Computed values

formula; space group; case; method; result
spinel nickel orthogermanate; -; temperature: 600; Boltzmann equation in r²SCAN+U; mean phonon Γ/ω at 600 K (r2SCAN+U BTE) 2.20 %
Ni2Ge3O8; R-3m; temperature: 600; Boltzmann equation in r²SCAN+U; "mean phonon Γ/ω at 600 K (r2SCAN+U BTE) 3.59 %; relative contribution of phonon coherences to the lattice thermal conductivity at 600 K (BTE, r2SCAN+U) 9.61 %"